Q: What does r2SCAN+U give for triclinic Ca3LaCr2Ti2O12 (P1)?
A: The formation enthalpy is -3.18 eV per atom.

Q: What does hybrid DFT (HSE06) give for defect chalcopyrite mercury gallium telluride?
A: The computed band gap is 1.47 eV.

Q: What does DFT (r2SCAN) give for rhombohedral Ti4C3O (R-3m)?
A: The atomic volume is 10.1 A^3/atom.

Q: What does Boltzmann equation in r2SCAN+rVV10 give for monoclinic SiTeS (P21/c)?
A: The wave-like tunneling fraction of the lattice thermal conductivity at room temperature from the Boltzmann transport equation with r2SCAN is 2.98 %, the κL anisotropy (max/min) at room temperature from the r²SCAN phonon BTE is 4.15, the minimum over directions of the lattice thermal conductivity κl at room temperature from r2SCAN Boltzmann transport is 0.77 W/(m K) and the r2SCAN BTE mode-averaged phonon linewidth normalized by frequency at room temperature is 1.29 %.